[r2SCAN+rVV10] monoclinic HAs2PO6 (P21/c, No. 14): computed band gap = 4.54 eV
[hybrid DFT (HSE06)] KYMnSe3 (Cmcm): computed band gap = 2.87 eV